Calculated properties

Compound	System	Theory	Remark	Result
threefold-coordinated Si atom (O_3≡Si•) near the interface of SiO2 on polar 4H-SiC faces	4.6 Å into the amorphous SiO2 from interface 1, the Si face, (0001), of 4H-SiC against SiO2, total charge 0, reaction: Si• + HF → Si-F + H	RPBE	one path at one site in one model; the released atom ends up bonded, not free; an end point may not be fully relaxed; not checked against measurements	E_FS − E(DB⁰) − E(HF, gas) -2.55 eV; reaction energy from isolated reactants to isolated products -0.58 eV
a Si dangling bond (backed by three Si) near the interface of SiO2 on Si0.75Ge0.25(001) strained to Si	0.8 Å into the Si0.75Ge0.25 from interface 2, total charge 0, reaction: Si• + HF → Si-F + H	RPBE	one path at one site in one model; the released atom ends up bonded, not free; the products have a lower arrangement; not checked against measurements	E_FS − E(DB⁰) − E(HF, gas) 0.12 eV